Crystal; Symmetry; Method; Result
KCd4SbP2; R-3m; r²SCAN+rVV10 shifted to the HSE06 gap; "refractive index at long wavelengths 3.52; electronic permittivity 12.4; refractive index at 589 nm 3.79; birefringence at long wavelengths 0.469; birefringence at 589 nm 0.169; onset of direct absorption at 1 per μm 1.36 eV"
Cs2LiAmCl6; Fm-3m; r²SCAN+rVV10 shifted to the HSE06 gap; "refractive index at long wavelengths 1.69; electronic permittivity 2.85; refractive index at 589 nm 1.71; Abbe number 31; onset of direct absorption at 1 per μm 3.02 eV; computed onset above band gap 0.07 eV"
Li2BaSiO4; P63cm, no. 185; r²SCAN shifted to the HSE06 gap; "refractive index at long wavelengths 1.69; electronic permittivity 2.84; refractive index at 589 nm 1.70; birefringence at long wavelengths 0.001; birefringence at 589 nm 0.001; Abbe number 59"
K2Fe(SO4)2·2H2O; P-1; r²SCAN+U shifted to the HSE06 gap; "refractive index at long wavelengths 1.58; electronic permittivity 2.50; refractive index at 589 nm 1.59; birefringence at long wavelengths 0.022; birefringence at 589 nm 0.023; Abbe number 70"